Within PBE, monoclinic Ge4N8SiSn in C2/m is found to have a formation energy per atom of 0.0 eV atom⁻¹.